First-principles data

compound & symmetry & method & E_FM − E_min (minimum over collinear and non-collinear orders) [meV per magnetic atom] \\
\hline
CaMoO3 & Pnma, orthorhombic & r2SCAN+U & 39 \\